Computed values

ZrHfSrBaO6 (F-43m) by r2SCAN -> dE_g/dP 14.8 meV/GPa, calculated ∂E_g/∂(ln V) -2.50 eV, calculated hydrostatic deformation potential of the lowest direct gap (dE/d ln V) -2.50 eV, incompressibility K 169 GPa